First-principles data

Q: What does optB86b-vdW give for lutetium yttrium copper oxide (LuYCu2O4) in R-3m, no. 166?
A: The density is 6.30 g cm⁻³ and the ΔE vs. competing phases is 19 meV per atom.

Q: What does the study of adsorption in HSE06 (starting from r2SCAN+D4's structures) give for the (100) facet of barium vanadium selenide (Ba3VSe5) in I4/mcm, no. 140 (slab: large)?
A: The HSE06 ΔE_ads(H) is -0.27 eV.

Q: What does TASK give for lanthanum beryllium aluminum oxide (La4Be2Al2O11) in C2, no. 5?
A: The computed offset of the lowest direct gap above the band gap from the TASK meta-GGA is 0.07 eV.

Q: What does HSEsol give for lanthanum nickel fluoride (LaNiF6) in R-3, no. 148?
A: The computed smallest direct gap is 3.28 eV, the density is 5.66 g cm⁻³ and the ΔE vs. competing phases is 39 meV per atom.

Task: estimate the r²SCAN result for BaCaMg4N4 in P-3m1.
Answer: density 3.83 g cm⁻³, ΔE vs. competing phases 48 meV per atom and atomization energy per atom 3.87 eV atom⁻¹

Q: What does GGA-PBEsol give for the (102) facet of Lu-Cu-Al compound Lu2CuAl in P4/mmm, no. 123?
A: The surface energy is 1.30 J m⁻².

Q: What does r2SCAN+rVV10 give for InGa3Sb2As2 in C2, no. 5?
A: The net magnetic moment μ is 0.00 μB/atom.

Q: What does r²SCAN give for Ti3H5O in P-3m1, no. 164?
A: The density is 3.90 g cm⁻³, the ΔE vs. competing phases is 37 meV per atom, the atomization energy per atom is 4.15 eV atom⁻¹ and the total DOS at the Fermi energy is 0.29 per eV per atom.

Task: estimate the r2SCAN+U result for cobalt scandium aluminum oxide (Co2ScAl3O8) in P4332, no. 212.
Answer: enthalpy of formation -2.90 eV atom⁻¹

Task: estimate the r2SCAN+U result for nickel niobium tungsten oxide (Ni8Nb15WO48) in P1, no. 1.
Answer: density 5.80 g cm⁻³ and ΔE vs. competing phases 4 meV per atom

Q: What does r²SCAN give for Ba2Ag6As5 in I4/mmm?
A: The computed band-gap energy is 0.00 eV.

Task: estimate the r²SCAN result for NaLiGeWN4 in I-4.
Answer: mean atomic volume 12.7 Å3/atom

Q: What does revTPSS give for the Rh-In-Ga compound Rh2InGa in P4/mmm, no. 123?
A: The computed band-gap energy is 0.00 eV.

Task: estimate the r²SCAN result for the Hf-Pd-Au compound Hf4PdAu in Cmmm, no. 65.
Answer: enthalpy of formation -0.48 eV atom⁻¹

Task: estimate the r²SCAN result for the (21-31) facet of titanium nickel silicide (TiNiSi) in P-62m, no. 189.
Answer: surface energy 2.40 J m⁻²

Q: What does r²SCAN give for Co6Ge2B in Amm2, no. 38?
A: The net magnetic moment μ is 0.00 μB/atom.

Q: What does r²SCAN give for α-ZrSi in Pnma?
A: The r2SCAN full-QHA average linear CTE at 300 K is 7.7 ×10⁻⁶ K⁻¹ and the fraction of the positive contribution to thermal expansion canceled by modes with negative Grüneisen parameters at 300 K (r2SCAN) is 0.00 %.
Experiment gives ZrSi (phase not stated) a linear thermal expansion coefficient of 8.3 10⁻⁶/K.

Q: What does r²SCAN give for Mg3HgB6O13 in Cmm2?
A: The net magnetic moment μ is 0.00 μB/atom.

Q: What does r2SCAN's bands fitted to HSE06's (with spin-orbit coupling) give for HfAl4C4 in P-3m1 (temperature: 300, bands: hse06, doping: 20)?
A: The bandgap of the input band structure (HSE06 with spin-orbit coupling, negative if the bands overlap) is 0.45 eV.

Task: estimate the r2SCAN+rVV10 result for Sr2PdHO2 in Immm.
Answer: computed band-gap energy 0.00 eV

Task: estimate the r²SCAN result for V5W15Mo2SnBi in I4mm, no. 107.
Answer: mean atomic volume 16.3 Å3/atom

Q: What does r²SCAN give for yttrium boride (YB6) in Pm-3m, no. 221?
A: The density is 3.73 g cm⁻³, the ΔE vs. competing phases is 13 meV per atom, the atomization energy per atom is 6.36 eV atom⁻¹ and the total DOS at the Fermi energy is 0.11 per eV per atom.
As measured, it has a density of 3.71 g/cm³ (nominal MB6, borothermal reduction, pycnometry).

Q: What does HSE06 give for Ga2TiS4 in P3m1?
A: The computed band-gap energy is 1.20 eV.

Task: estimate the r²SCAN result for TiCdAl2As4 in I-4.
Answer: density 4.38 g cm⁻³, ΔE vs. competing phases 151 meV per atom and atomization energy per atom 3.52 eV atom⁻¹

Task: estimate the r2SCAN+rVV10 result for the (1-10) facet of RhAs11S12Br12 in P1, no. 1.
Answer: surface energy 0.27 J m⁻²

Task: estimate the r²SCAN result for CsCl-type MgAu.
Answer: B0 93 GPa

Q: What does r2SCAN+rVV10 give for MgZn2Cl6 in Pmmn?
A: The enthalpy of formation is -1.65 eV atom⁻¹.

Task: estimate the r2SCAN+rVV10 result for the (111) facet of SnSiI8 in P213, no. 198.
Answer: surface energy 0.12 J m⁻²

Q: What does r2SCAN+rVV10 give for In in Cmcm, no. 63?
A: The ΔE vs. competing phases is -7 meV per atom and the total DOS at the Fermi energy is 0.41 per eV per atom.

Q: What does r2SCAN+rVV10 give for the (102) surface of Ru2GaP in P21?
A: The surface energy is 2.05 J m⁻².

Task: estimate the r²SCAN result for the Ti-Pt-Sn compound TiPt6Sn in R-3m, no. 166.
Answer: net magnetic moment μ 0.00 μB/atom

Q: What does r2SCAN+rVV10 give for BeGa2GeAs4 in I-4, no. 82?
A: The net magnetic moment μ is 0.00 μB/atom.